1. rhombohedral IrNaS2 (R3m): PBEsol electron effective mass 0.34 m_e
2. monoclinic ordered GeS0.4Te0.6 (Cm): PBEsol electron effective mass 0.17 m_e
3. tetragonal GaAlSe5 (I-4): TM (remark: doubtful) electron effective mass 0.76 m_e
4. monoclinic AlScO3 (P21/m): TASK electron effective mass 3.15 m_e
5. monoclinic AlInCu2O4 (P2/m): MS0 electron effective mass 0.58 m_e
6. tetragonal InMgRbF4 (I4mm): rev-vdW-DF2 electron effective mass 0.62 m_e
7. rhombohedral Zn2CdMg2S5 (R3m): PBEsol electron effective mass 0.19 m_e
8. tetragonal TaNaCs2Te4 (I-42m): TM electron effective mass 0.67 m_e